Computed values

- InNi4Sb (C2/m): MACE-MPA-0 (machine-learned potential) ΔH_f -0.05 eV/atom
- BaZnOTe (P63mc): r²SCAN direction-averaged lattice contribution to the thermal conductivity at 300 K 4.474 W/m-K, κ_L perpendicular to c at 300 K 5.593 W/m-K, lattice thermal conductivity parallel to c (300 K) 2.238 W/m-K, Tr(κ_L)/3 at 300 K with zero isotopic mass variance 4.540 W/m-K
- TlAl2Ir3Mn3Ta3 (Imm2), biaxially strained by -0.75% in the (001) plane: r²SCAN unit-cell parameter a 4.319 Å, unit-cell parameter b 12.96 Å, cell parameter along the c axis 6.231 Å, density ρ 14.69 g cm⁻³, nearest-neighbor distance averaged over all atoms 2.603 Å, shortest Al nearest-neighbour distance 2.606 Å
- CdMg5O6 (P-6m2): HSE06 computed E_gap 3.27 eV